DFT results

- 4H-SiC, sulfur-for-carbon substitution complexed with a vanadium-for-silicon substitution, 4H polytype, charge +3, C3v symmetry: PBEsol at r2SCAN's lattice interatomic distance d_S–Si from the defect S, averaged over 3 adjacent Si atoms 2.202 Å